Calculated properties

tetragonal ordered Sc0.25In0.25Al0.5N (I-4) / LDA / lowest ω_opt(Γ) (< 0 if imaginary) 188.1 cm-1
rhombohedral GaN5Sc3Y (R3m) / PET-OMat-S (machine-learned potential) / lowest ω_opt(Γ) (< 0 if imaginary) 63.61 cm-1
orthorhombic InO3V (Pnma) / PET-OMat-S (machine-learned potential) / lowest ω_opt(Γ) (< 0 if imaginary) -27.68 cm-1
tetragonal ordered Cd0.5Zn0.5Se (P-4m2) / LDA / lowest ω_opt(Γ) (< 0 if imaginary) 54.32 cm-1
rhombohedral InO4ScZn (R3m), +1% (0001) biaxial strain / GGA-PBEsol / lowest ω_opt(Γ) (< 0 if imaginary) 79.04 cm-1 / one-third of the trace of the high-frequency dielectric tensor 4.693 / mean long-wavelength refractive index 2.166
B3NPAs (P3m1) / GGA-PBEsol / lowest ω_opt(Γ) (< 0 if imaginary) 159.9 cm-1
TaCrMo4N6 (P3m1) / PET-OMat-S (machine-learned potential) / lowest ω_opt(Γ) (< 0 if imaginary) 83.69 cm-1
hexagonal MoNi6Si6 (P6/mmm), (0001) in-plane biaxial strain of +2.4%, no out-of-plane cell relaxation / GGA-PBE / lowest ω_opt(Γ) (< 0 if imaginary) -80.26 cm-1
orthorhombic B3CRu2 (Pmn21) / PET-OMat-S (machine-learned potential) / lowest ω_opt(Γ) (< 0 if imaginary) -117.9 cm-1
hexagonal AsAuSr (P63/mmc), (10-10) in-plane biaxial strain of +3%, no out-of-plane cell relaxation / GGA-PBE / lowest ω_opt(Γ) (< 0 if imaginary) 40.20 cm-1
rhombohedral Ge4Ni3Pt (R3) / MACE-MPA-0 (machine-learned potential) / lowest ω_opt(Γ) (< 0 if imaginary) 60.58 cm-1
HfNbCN (P4/mmm), +0.5% biaxial strain in the (001) plane / SevenNet-0 (machine-learned potential) / lowest ω_opt(Γ) (< 0 if imaginary) 88.73 cm-1
rhombohedral ordered In0.5Al0.5P0.5Sb0.5 (R3m) / SevenNet-0 (machine-learned potential) / lowest ω_opt(Γ) (< 0 if imaginary) 62.64 cm-1
SrCaF4 (R-3m) / GGA-PBEsol / lowest ω_opt(Γ) (< 0 if imaginary) 115.4 cm-1 / one-third of the trace of the high-frequency dielectric tensor 2.301 / mean long-wavelength refractive index 1.517 / ne − no 0.000
TaVNb2S10 (Cm) / PET-OMAD-S (machine-learned potential) / lowest ω_opt(Γ) (< 0 if imaginary) -101.3 cm-1
monoclinic ordered Ge0.125Si0.875 (Pm), +2.4% [001] uniaxial strain / r²SCAN / lowest ω_opt(Γ) (< 0 if imaginary) 91.92 cm-1
cubic ordered Ba0.5Ca0.5TiO3 (Fm-3m), keeping the BaSrTi2O6 lattice / GGA-PBEsol / lowest ω_opt(Γ) (< 0 if imaginary) -164.8 cm-1 / one-third of the trace of the high-frequency dielectric tensor 6.597 / mean long-wavelength refractive index 2.568 / ne − no 0.000
SrCd2As2 (P-3m1), +3% uniaxial strain along [1-100] / optB88-vdW (remark: doubtful: the differences between the cells may be largely numerical noise or rounding) / lowest ω_opt(Γ) (< 0 if imaginary) 59.71 cm-1
monoclinic Cd2MgSeTe2 (Cm), +3% [010] uniaxial strain, lateral dimensions fixed / GGA-PBEsol / lowest ω_opt(Γ) (< 0 if imaginary) 41.42 cm-1
orthorhombic ordered Ta0.25Nb0.75P (Pmm2) / PET-OMAD-S (machine-learned potential) / lowest ω_opt(Γ) (< 0 if imaginary) 76.31 cm-1
NTi, +3% shear, axes [001] and [110] / GGA-PBE / lowest ω_opt(Γ) (< 0 if imaginary) 499.7 cm-1
CdCl2, free-standing 2D crystal / PET-MAD-S 1.6 (machine-learned potential) / lowest ω_opt(Γ) (< 0 if imaginary) 122.3 cm-1
YScInN3 (Imm2) / GGA-PBEsol / lowest ω_opt(Γ) (< 0 if imaginary) 119.9 cm-1 / one-third of the trace of the high-frequency dielectric tensor 9.543 / mean long-wavelength refractive index 3.089
orthorhombic ordered Ge0.25Si0.75 (Pmn21), -0.75% (001) biaxial strain / Tersoff (force field) / lowest ω_opt(Γ) (< 0 if imaginary) 134.6 cm-1
trigonal Al5GaN6 (P31m) / GGA-PBE / lowest ω_opt(Γ) (< 0 if imaginary) 202.4 cm-1 / one-third of the trace of the high-frequency dielectric tensor 4.739 / mean long-wavelength refractive index 2.177 / ne − no 0.046
2H-S2W (P63/mmc), -1.5% [11-20] uniaxial strain / SevenNet-l3i5+D3(BJ) (machine-learned potential) / lowest ω_opt(Γ) (< 0 if imaginary) 19.85 cm-1
tetragonal LaNaO6Ti2 (P4/mmm) / MACE-MPA-0 (machine-learned potential) / lowest ω_opt(Γ) (< 0 if imaginary) -40.25 cm-1
rhombohedral GaPSZn (R3m), (0001) in-plane biaxial strain of -1.5%, no out-of-plane cell relaxation / GGA-PBEsol / lowest ω_opt(Γ) (< 0 if imaginary) 67.81 cm-1 / one-third of the trace of the high-frequency dielectric tensor 8.082 / mean long-wavelength refractive index 2.843
tetragonal Au2HgN (P4/mmm) / LDA (remark: doubtful: it relaxed to a cell whose proportions differ from the given one's by over 8%) / lowest ω_opt(Γ) (< 0 if imaginary) -70.32 cm-1
BeGa2P2S (P-6m2) / SevenNet-0 (machine-learned potential) / lowest ω_opt(Γ) (< 0 if imaginary) -100.2 cm-1
tetragonal Ca2O6SnTi (P4/mmm) / SevenNet-l3i5+D3(BJ) (machine-learned potential) / lowest ω_opt(Γ) (< 0 if imaginary) -155.9 cm-1
tetragonal Al2CoCu (P4/mmm), pressurized to 2 GPa / GGA-PBE / lowest ω_opt(Γ) (< 0 if imaginary) 154.1 cm-1